{"formula": "single gas-phase pair of neutral Ga and Re atoms", "case": "lowest electronic state found, relative to the separate atoms", "xc": "scalar-relativistic r2SCAN", "remark": "not checked against measurements", "two-body interaction energy at 0.35 Å separation [eV]": 8076.7, "two-body interaction energy at 0.4 Å separation [eV]": 5469.0, "two-body interaction energy at 0.45 Å separation [eV]": 3837.6, "two-body interaction energy at 0.5 Å separation [eV]": 2758.7, "two-body interaction energy at 0.6 Å separation [eV]": 1457.3, "two-body interaction energy at 0.7 Å separation [eV]": 793.8}
{"formula": "single gas-phase pair of neutral P and Cs atoms", "case": "lowest electronic state found, relative to the separate atoms", "xc": "scalar-relativistic ωB97M-V", "remark": "not checked against measurements", "two-body interaction energy at 1.2 Å separation [eV]": 77.24, "two-body interaction energy at 1.3 Å separation [eV]": 52.51, "two-body interaction energy at 1.4 Å separation [eV]": 35.18, "two-body interaction energy at 1.5 Å separation [eV]": 23.26, "two-body interaction energy at 1.6 Å separation [eV]": 15.20, "two-body interaction energy at 1.8 Å separation [eV]": 6.196}
{"formula": "single gas-phase pair of neutral Sc and Ti atoms", "case": "lowest electronic state found, relative to the separate atoms", "xc": "scalar-relativistic PBE0", "remark": "not checked against measurements", "two-body interaction energy at 1.8 Å separation [eV]": 0.154, "two-body interaction energy at 2 Å separation [eV]": -0.466}
{"formula": "an isolated pair of neutral Ir and Hg atoms", "case": "lowest electronic state found, relative to the separate atoms", "xc": "scalar-relativistic ωB97M-V", "remark": "not checked against measurements", "two-body interaction energy at 0.45 Å separation [eV]": 8065.6, "two-body interaction energy at 0.5 Å separation [eV]": 5591.4, "two-body interaction energy at 0.6 Å separation [eV]": 2891.9, "two-body interaction energy at 0.7 Å separation [eV]": 1612.9, "two-body interaction energy at 0.8 Å separation [eV]": 938.7, "two-body interaction energy at 0.9 Å separation [eV]": 564.4}
{"formula": "single gas-phase pair of neutral H and Ir atoms", "case": "lowest electronic state found, relative to the separate atoms", "xc": "scalar-relativistic CCSD(T)", "remark": "not checked against measurements; lacks spin-orbit coupling, which matters here", "two-body interaction energy at 0.45 Å separation [eV]": 179.8, "two-body interaction energy at 0.5 Å separation [eV]": 130.8, "two-body interaction energy at 0.6 Å separation [eV]": 71.02, "two-body interaction energy at 0.7 Å separation [eV]": 39.23, "two-body interaction energy at 0.8 Å separation [eV]": 21.39, "two-body interaction energy at 0.9 Å separation [eV]": 10.98}
{"formula": "single gas-phase pair of neutral Li and Na atoms", "case": "lowest electronic state found, relative to the separate atoms", "xc": "scalar-relativistic MP2", "remark": "not checked against measurements", "two-body interaction energy at 0.25 Å separation [eV]": 533.6, "two-body interaction energy at 0.3 Å separation [eV]": 368.0, "two-body interaction energy at 0.35 Å separation [eV]": 270.1, "two-body interaction energy at 0.4 Å separation [eV]": 208.9, "two-body interaction energy at 0.45 Å separation [eV]": 165.6, "two-body interaction energy at 0.5 Å separation [eV]": 130.5}
{"formula": "an isolated pair of neutral Sr and I atoms", "case": "lowest electronic state found, relative to the separate atoms", "xc": "scalar-relativistic ωB97M-V", "remark": "not checked against measurements", "two-body interaction energy at 1.4 Å separation [eV]": 63.68, "two-body interaction energy at 1.5 Å separation [eV]": 45.87, "two-body interaction energy at 1.6 Å separation [eV]": 32.70, "two-body interaction energy at 1.8 Å separation [eV]": 15.99, "two-body interaction energy at 2 Å separation [eV]": 6.705, "two-body interaction energy at 2.2 Å separation [eV]": 1.627}
{"formula": "single gas-phase pair of neutral K and Ni atoms", "case": "lowest electronic state found, relative to the separate atoms", "xc": "scalar-relativistic ωB97M-V", "remark": "not checked against measurements", "two-body interaction energy at 1.8 Å separation [eV]": 1.373, "two-body interaction energy at 2 Å separation [eV]": 0.339, "two-body interaction energy at 2.2 Å separation [eV]": -0.543}
{"formula": "an isolated pair of neutral Ar and Tc atoms", "case": "lowest electronic state found, relative to the separate atoms", "xc": "scalar-relativistic MP2", "remark": "not checked against measurements", "two-body interaction energy at 0.3 Å separation [eV]": 5499.1, "two-body interaction energy at 0.35 Å separation [eV]": 3830.9, "two-body interaction energy at 0.4 Å separation [eV]": 2662.9, "two-body interaction energy at 0.45 Å separation [eV]": 1903.2, "two-body interaction energy at 0.5 Å separation [eV]": 1402.6, "two-body interaction energy at 0.6 Å separation [eV]": 811.3}
{"formula": "single gas-phase pair of neutral Fe and Tl atoms", "case": "lowest electronic state found, relative to the separate atoms", "xc": "scalar-relativistic LDA", "remark": "not checked against measurements", "two-body interaction energy at 0.35 Å separation [eV]": 7537.5, "two-body interaction energy at 0.4 Å separation [eV]": 5130.8, "two-body interaction energy at 0.45 Å separation [eV]": 3618.8, "two-body interaction energy at 0.5 Å separation [eV]": 2617.4, "two-body interaction energy at 0.6 Å separation [eV]": 1405.6, "two-body interaction energy at 0.7 Å separation [eV]": 779.2}
{"formula": "an isolated pair of neutral Ag and Cd atoms", "case": "lowest electronic state found, relative to the separate atoms", "xc": "scalar-relativistic CCSD(T)", "remark": "not checked against measurements; less sure, as one determinant describes the pair poorly", "two-body interaction energy at 1.3 Å separation [eV]": 73.88}
{"formula": "single gas-phase pair of neutral Zr and La atoms", "case": "lowest electronic state found, relative to the separate atoms", "xc": "scalar-relativistic LDA", "remark": "not checked against measurements", "two-body interaction energy at 2.4 Å separation [eV]": -4.392}
{"formula": "single gas-phase pair of neutral Na and Si atoms", "case": "lowest electronic state found, relative to the separate atoms", "xc": "scalar-relativistic PBE0", "remark": "not checked against measurements", "two-body interaction energy at 0.35 Å separation [eV]": 1023.0, "two-body interaction energy at 0.4 Å separation [eV]": 739.1, "two-body interaction energy at 0.45 Å separation [eV]": 556.6, "two-body interaction energy at 0.5 Å separation [eV]": 435.8, "two-body interaction energy at 0.6 Å separation [eV]": 273.1, "two-body interaction energy at 0.7 Å separation [eV]": 158.7}
{"formula": "single gas-phase pair of neutral Al and K atoms", "case": "lowest electronic state found, relative to the separate atoms", "xc": "scalar-relativistic CCSD(T)", "remark": "not checked against measurements", "two-body interaction energy at 0.9 Å separation [eV]": 113.9, "two-body interaction energy at 1 Å separation [eV]": 80.25, "two-body interaction energy at 1.1 Å separation [eV]": 54.93, "two-body interaction energy at 1.2 Å separation [eV]": 37.42, "two-body interaction energy at 1.3 Å separation [eV]": 25.71, "two-body interaction energy at 1.4 Å separation [eV]": 17.95}
{"formula": "single gas-phase pair of neutral Br and Te atoms", "case": "lowest electronic state found, relative to the separate atoms", "xc": "scalar-relativistic r2SCAN", "remark": "not checked against measurements", "two-body interaction energy at 1.3 Å separation [eV]": 65.95, "two-body interaction energy at 1.4 Å separation [eV]": 44.03, "two-body interaction energy at 1.5 Å separation [eV]": 28.77, "two-body interaction energy at 1.6 Å separation [eV]": 18.18, "two-body interaction energy at 1.8 Å separation [eV]": 5.919, "two-body interaction energy at 2 Å separation [eV]": 0.399}
{"formula": "single gas-phase pair of neutral I and Au atoms", "case": "lowest electronic state found, relative to the separate atoms", "xc": "scalar-relativistic CCSD(T)", "remark": "not checked against measurements", "two-body interaction energy at 0.45 Å separation [eV]": 6234.9, "two-body interaction energy at 0.5 Å separation [eV]": 4519.9, "two-body interaction energy at 0.6 Å separation [eV]": 2541.7, "two-body interaction energy at 0.7 Å separation [eV]": 1475.3, "two-body interaction energy at 0.8 Å separation [eV]": 888.0, "two-body interaction energy at 0.9 Å separation [eV]": 556.3}
{"formula": "single gas-phase pair of neutral Zn and Nb atoms", "case": "lowest electronic state found, relative to the separate atoms", "xc": "scalar-relativistic CCSD(T)", "remark": "not checked against measurements", "two-body interaction energy at 0.9 Å separation [eV]": 205.5, "two-body interaction energy at 1 Å separation [eV]": 130.7, "two-body interaction energy at 1.1 Å separation [eV]": 84.50, "two-body interaction energy at 1.2 Å separation [eV]": 55.20, "two-body interaction energy at 1.3 Å separation [eV]": 36.48, "two-body interaction energy at 1.4 Å separation [eV]": 24.46}
{"formula": "an isolated pair of neutral Te and La atoms", "case": "lowest electronic state found, relative to the separate atoms", "xc": "scalar-relativistic CCSD(T)", "remark": "not checked against measurements", "two-body interaction energy at 0.9 Å separation [eV]": 510.8, "two-body interaction energy at 1 Å separation [eV]": 334.5, "two-body interaction energy at 1.1 Å separation [eV]": 226.4, "two-body interaction energy at 1.2 Å separation [eV]": 157.5, "two-body interaction energy at 1.3 Å separation [eV]": 110.9, "two-body interaction energy at 1.4 Å separation [eV]": 78.08}
{"formula": "an isolated pair of neutral Rb and Y atoms", "case": "lowest electronic state found, relative to the separate atoms", "xc": "scalar-relativistic MP2", "remark": "not checked against measurements", "two-body interaction energy at 1 Å separation [eV]": 204.5, "two-body interaction energy at 1.1 Å separation [eV]": 140.2, "two-body interaction energy at 1.2 Å separation [eV]": 97.90, "two-body interaction energy at 1.3 Å separation [eV]": 67.91, "two-body interaction energy at 1.4 Å separation [eV]": 47.78, "two-body interaction energy at 1.5 Å separation [eV]": 34.01}
{"formula": "an isolated pair of neutral Rh and I atoms", "case": "lowest electronic state found, relative to the separate atoms", "xc": "scalar-relativistic r2SCAN", "remark": "not checked against measurements", "two-body interaction energy at 0.35 Å separation [eV]": 8967.2, "two-body interaction energy at 0.4 Å separation [eV]": 6197.5, "two-body interaction energy at 0.45 Å separation [eV]": 4483.8, "two-body interaction energy at 0.5 Å separation [eV]": 3336.2, "two-body interaction energy at 0.6 Å separation [eV]": 1900.1, "two-body interaction energy at 0.7 Å separation [eV]": 1095.7}
{"formula": "single gas-phase pair of neutral Kr and Tc atoms", "case": "lowest electronic state found, relative to the separate atoms", "xc": "scalar-relativistic MP2", "remark": "not checked against measurements", "two-body interaction energy at 1.6 Å separation [eV]": 15.94, "two-body interaction energy at 1.8 Å separation [eV]": 7.345, "two-body interaction energy at 2.2 Å separation [eV]": 1.851, "two-body interaction energy at 2.4 Å separation [eV]": 1.028, "two-body interaction energy at 2.6 Å separation [eV]": 0.641, "two-body interaction energy at 2.8 Å separation [eV]": 0.409}
{"formula": "single gas-phase pair of neutral Ti and Hf atoms", "case": "lowest electronic state found, relative to the separate atoms", "xc": "scalar-relativistic r2SCAN", "remark": "not checked against measurements; r2SCAN's free Ti atom has a configuration that isn't the lowest in CCSD(T); lacks spin-orbit coupling, which matters here", "two-body interaction energy at 1.6 Å separation [eV]": 4.490, "two-body interaction energy at 1.8 Å separation [eV]": -0.149, "two-body interaction energy at 2 Å separation [eV]": -1.579}
{"formula": "an isolated pair of neutral F and Pt atoms", "case": "lowest electronic state found, relative to the separate atoms", "xc": "scalar-relativistic LDA", "remark": "not checked against measurements", "two-body interaction energy at 0.25 Å separation [eV]": 6731.4, "two-body interaction energy at 0.3 Å separation [eV]": 4326.0, "two-body interaction energy at 0.35 Å separation [eV]": 2886.7, "two-body interaction energy at 0.4 Å separation [eV]": 2003.6, "two-body interaction energy at 0.45 Å separation [eV]": 1432.0, "two-body interaction energy at 0.5 Å separation [eV]": 1040.1}
{"formula": "single gas-phase pair of neutral Ne and Pt atoms", "case": "lowest electronic state found, relative to the separate atoms", "xc": "scalar-relativistic ωB97M-V", "remark": "not checked against measurements; lacks spin-orbit coupling, which matters here", "two-body interaction energy at 0.9 Å separation [eV]": 138.7, "two-body interaction energy at 1 Å separation [eV]": 86.70, "two-body interaction energy at 1.1 Å separation [eV]": 53.82, "two-body interaction energy at 1.2 Å separation [eV]": 33.12, "two-body interaction energy at 1.3 Å separation [eV]": 20.26, "two-body interaction energy at 1.4 Å separation [eV]": 12.39}
{"formula": "single gas-phase pair of neutral Ne and Na atoms", "case": "lowest electronic state found, relative to the separate atoms", "xc": "scalar-relativistic r2SCAN", "remark": "not checked against measurements", "two-body interaction energy at 0.35 Å separation [eV]": 787.0, "two-body interaction energy at 0.4 Å separation [eV]": 553.8, "two-body interaction energy at 0.45 Å separation [eV]": 399.7, "two-body interaction energy at 0.5 Å separation [eV]": 295.9, "two-body interaction energy at 0.6 Å separation [eV]": 175.4, "two-body interaction energy at 0.7 Å separation [eV]": 116.2}
{"formula": "single gas-phase pair of neutral V and In atoms", "case": "lowest electronic state found, relative to the separate atoms", "xc": "scalar-relativistic CCSD(T)", "remark": "not checked against measurements", "two-body interaction energy at 2.4 Å separation [eV]": -0.754}
{"formula": "single gas-phase pair of neutral He and Co atoms", "case": "lowest electronic state found, relative to the separate atoms", "xc": "scalar-relativistic CCSD(T)", "remark": "not checked against measurements", "two-body interaction energy at 0.6 Å separation [eV]": 67.85, "two-body interaction energy at 0.7 Å separation [eV]": 40.28, "two-body interaction energy at 0.8 Å separation [eV]": 24.15, "two-body interaction energy at 0.9 Å separation [eV]": 14.56, "two-body interaction energy at 1 Å separation [eV]": 8.870, "two-body interaction energy at 1.1 Å separation [eV]": 5.518}
{"formula": "single gas-phase pair of neutral Be and Tl atoms", "case": "lowest electronic state found, relative to the separate atoms", "xc": "scalar-relativistic r2SCAN", "remark": "not checked against measurements; lacks spin-orbit coupling, which matters here", "two-body interaction energy at 2.2 Å separation [eV]": -0.472, "two-body interaction energy at 2.4 Å separation [eV]": -0.726}
{"formula": "single gas-phase pair of neutral Zn and Pd atoms", "case": "lowest electronic state found, relative to the separate atoms", "xc": "scalar-relativistic CCSD(T)", "remark": "not checked against measurements", "two-body interaction energy at 0.6 Å separation [eV]": 1095.8, "two-body interaction energy at 0.7 Å separation [eV]": 614.5, "two-body interaction energy at 0.8 Å separation [eV]": 368.8, "two-body interaction energy at 0.9 Å separation [eV]": 230.3, "two-body interaction energy at 1 Å separation [eV]": 145.9, "two-body interaction energy at 1.1 Å separation [eV]": 93.02}
{"formula": "single gas-phase pair of neutral W and Au atoms", "case": "lowest electronic state found, relative to the separate atoms", "xc": "scalar-relativistic ωB97M-V", "remark": "not checked against measurements; lacks spin-orbit coupling, which matters here", "two-body interaction energy at 1.1 Å separation [eV]": 192.9, "two-body interaction energy at 1.2 Å separation [eV]": 121.0, "two-body interaction energy at 1.3 Å separation [eV]": 76.66, "two-body interaction energy at 1.4 Å separation [eV]": 48.81, "two-body interaction energy at 1.5 Å separation [eV]": 30.98, "two-body interaction energy at 1.6 Å separation [eV]": 19.43}
{"formula": "an isolated pair of neutral Ne and Rh atoms", "case": "lowest electronic state found, relative to the separate atoms", "xc": "scalar-relativistic CCSD(T)", "remark": "not checked against measurements", "two-body interaction energy at 0.6 Å separation [eV]": 485.8, "two-body interaction energy at 0.7 Å separation [eV]": 282.3, "two-body interaction energy at 0.8 Å separation [eV]": 173.5, "two-body interaction energy at 1 Å separation [eV]": 70.76, "two-body interaction energy at 1.1 Å separation [eV]": 45.22, "two-body interaction energy at 1.2 Å separation [eV]": 28.75}
{"formula": "single gas-phase pair of neutral As and In atoms", "case": "lowest electronic state found, relative to the separate atoms", "xc": "scalar-relativistic Hartree-Fock", "remark": "not checked against measurements", "two-body interaction energy at 2.2 Å separation [eV]": 0.660, "two-body interaction energy at 2.4 Å separation [eV]": -0.193}